Calculated properties

We ran PET-OMAD-S (machine-learned potential) on cubic Li2HgSn (F-43m, no. 216) and found that its formation energy is -0.39 eV per atom.

When rhombohedral SnSb7 (R3m, no. 160) is calculated with LDA, the formation energy is 0.00 eV per atom.